crystal & symmetry & system & theory & result \\
\hline
Ag3HfF7 & Cm & +1.2% uniaxial strain along [100] & r2SCAN & volume 14.3 Å³ per atom \\
Mg-Ti-Pb compound Mg$_2$TiPb & P4/mmm, No. 123 & constrained to the Mg$_2$TiHg lattice & MACE-MPA-0 (machine-learned potential) & shear modulus (Hill average) 41.75 GPa; Young's modulus (Hill average) 105.1 GPa; elastic constant C11 110.8 GPa; elastic constant C12 60.14 GPa; elastic constant C13 51.44 GPa; elastic constant C33 107.1 GPa \\